Simulation summary

TiAg2 (P6/mmm)
functional: HISS
DOS near E_F (about ±0.2 eV): 0.601 states/eV per atom
mean Fermi velocity ⟨v_F⟩: 5.346 10⁵ m/s

LaZrCu (Cmcm), (001) surface, 4.9 Å film
functional: BLYP
DOS near E_F (about ±0.2 eV): 1.568 states/eV per atom

NbCrSi (P-62m), (10-10) surface, 11.4 Å film
functional: DFT (PBEsol)
DOS near E_F (about ±0.2 eV): 0.678 states/eV per atom
spin polarization near the Fermi level: -4.44 %
maximum atom-resolved spin moment: 1.763 μ_B

Pt5Cu (P4/mmm), (110) surface, 7.8 Å film
functional: r2SCAN+SOC
remark: doubtful
DOS near E_F (about ±0.2 eV): 1.229 states/eV per atom

TiNb2Mo3 (Cmm2)
functional: r2SCAN+SOC
DOS near E_F (about ±0.2 eV): 0.964 states/eV per atom

MoSn2O6 (P42/mnm), (001) surface, 19.4 Å film
functional: DFT (PBEsol)
DOS near E_F (about ±0.2 eV): 0.243 states/eV per atom
spin polarization near the Fermi level: 13.13 %
maximum atom-resolved spin moment: 0.758 μ_B

La2RhPtP2 (P-6m2), (11-20) surface, 4.1 Å film
functional: r2SCAN+D3(BJ)
DOS near E_F (about ±0.2 eV): 0.701 states/eV per atom

Hf2TaSe6 (R-3)
functional: r2SCAN+rVV10
DOS near E_F (about ±0.2 eV): 0.403 states/eV per atom